Computed values

* chalcopyrite P2SiZn in I-42d, tetragonal: revPBE+D3 electronic permittivity 10.3; vs measured: electronic permittivity 9.68 (along c, 300 K, infrared reflectivity)
* double perovskite O6Sr2TaY: RPBE electronic permittivity 4.31